Simulation summary

| Compound | Symmetry | Case | Theory | Remark | Result | measured |
|---|---|---|---|---|---|---|
| HfCo6Ge6 (hafnium cobalt germanide) | P6/mmm | +2.4% biaxial strain in the (0001) plane | LDA | - | mean density of states in a window of roughly ±0.4 eV centred on E_F 0.733 states/eV per atom | - |
| rock-salt TiN | Fm-3m | - | r2SCAN | - | mean density of states in a window of roughly ±0.2 eV centred on E_F 0.414 states/eV per atom; mean Fermi speed 7.205 10⁵ m/s | - |
| KFe2F7 (potassium iron fluoride) | Cmmm | - | r2SCAN | - | net magnetic moment μ 0.0 μB/atom | - |
| FeCoB2 (iron cobalt boride) | Amm2 | -1% uniaxial strain along [100] | PBE | - | volume per atom 8 Å3/atom | - |
| MgO | P63mc | on the lattice of ZnO | PBE | - | elastic stiffness c33 203.6 GPa; elastic stiffness c44 43.50 GPa; isotropic Poisson ratio (VRH) 0.310; longitudinal wave velocity of the polycrystalline aggregate 8.073 km s⁻¹; polycrystalline transverse sound velocity 4.236 km s⁻¹; Debye temperature from elastic constants 610.7 K | unstrained MgO (Fm-3m): Poisson's ratio = 0.18 (298 K), longitudinal speed of sound = 9.5 km/s (298 K), Debye temperature = 946 K (limit as T approaches 0 K); unstrained MgO (periclase, Fm-3m): transverse speed of sound = 5.964 km/s (polycrystal, 307.6 K) |
| ordered Ge0.5Si0.5O2 | C222_1 | +2% uniaxial strain along [001] | PBE | - | direction-averaged hole mass m_h (harmonic mean) 2.646 m_0 | - |
| Pb3Ge5 (lead germanide) | Pm | on the lattice of Sn3Ge5 | r2SCAN | - | mean density of states in a window of roughly ±0.2 eV centred on E_F 0.380 states/eV per atom | - |
| cesium hexaiodostannate(IV) double perovskite | - | - | LDA | without LO-TO splitting | top zone-centre optical mode 159 1/cm | - |
| Zn3SeTe2 | P3m1 | - | PBEsol+D3 | - | electron band mass 0.09 m_0 | - |
| MnLi2Sn intermetallic | Fm-3m | - | PET-OMat-S (machine-learned potential) | - | arithmetic mean of the Voigt and Reuss shear moduli 19.45 GPa; Hill-averaged Young's modulus 50.12 GPa; elastic stiffness c11 42.81 GPa; elastic stiffness c12 37.85 GPa; elastic stiffness c44 53.50 GPa; isotropic Poisson ratio (VRH) 0.288 | - |
| ordered Hg0.25Zn0.75S | P3m1 | +3.38% shear strain between [1-100] and [11-20] | PET-OMat-S (machine-learned potential) | - | elastic strain energy 1.942 meV atom⁻¹; shearing stress 0.855 GPa | - |
| InAl5P6 (indium aluminum phosphide) | Cm | - | PET-OMAD-S (machine-learned potential) | - | ΔE_f -0.5 eV per atom | - |
| YCu4Al8 intermetallic | I4/mmm | +3% biaxial strain in the (001) plane | PET-OMAD-S (machine-learned potential) | - | volume per atom 15 Å3/atom | - |
| Mg2SSe | R3m | - | SevenNet-0 (machine-learned potential) | - | volume per atom 25 Å3/atom | - |
| ordered Sb2Se1.5Te1.5 | Pm | -1% uniaxial strain along [100] | PBE+D3(BJ) | - | a-axis lattice constant 11.55 Å; lattice parameter b 4.113 Å; c lattice constant 12.28 Å; theoretical density 6.300 g cm⁻³; mean NN distance 2.777 Å; shortest Sb nearest-neighbour distance 2.635 Å | - |
| cubic palladium diselenide | - | +1.5% biaxial strain in the (001) plane | r2SCAN+rVV10 | - | mean density of states in a window of roughly ±0.4 eV centred on E_F 0.555 states/eV per atom | - |